We ran PBE on the (10-11) surface of corundum-type Ti2O3 (t_film = 8.3 Å) and found that its calculated band gap E_g is 0.00 eV. When bulk Ti2O3 (α, R-3c) is measured, the band gap is 0.1 eV (approximate value). We ran GW (G₀W₀@PBE) on InAlGa2O6 (space group R3) and found that its calculated band gap E_g is 4.03 eV. We ran LDA (VWN) on the (11-20) surface of InTl (space group R-3m) (t_film = 5.2 Å) and found that its calculated band gap E_g is 0.00 eV. When bulk InTl (phase not stated) is measured, the band gap is 0 eV (a metal, no gap). When a (110) slab of AlLiF4 (thickness ≈ 9 Å) is calculated with PBEsol, the calculated band gap E_g is 6.61 eV. We ran optB88-vdW on the (110) surface of half-Heusler SnPtZr (t_film = 13.6 Å) and found that its calculated band gap E_g is 0.00 eV. When a (110) slab of ScYN2 (thickness ≈ 10 Å, indexed as {100} in the underlying cubic cell, In substituted for the outermost Y) is calculated with HSE06, the calculated band gap E_g is 1.01 eV. We ran HSE06@PBE on the (11-20) surface of ordered Ga0.5Al0.5N (space group P3m1) (t_film = 9.4 Å) and found that its calculated band gap E_g is 3.62 eV. When the (11-20) surface of ordered Sn0.25Si0.75 (space group P3m1) (slab thickness 10.0 Å, H-passivated) is calculated with HSEsol, the calculated band gap E_g is 1.67 eV.